Calculated properties

HSE06 at r2SCAN's lattice gives the (C(As) + Sn(Ga)) complex in zinc-blende gallium monoarsenide in #216 (q = 0, C3v) an average C–Ga bond length (3 bonds of the defect C, 64-site supercell, single k-point) of 2.061 Å.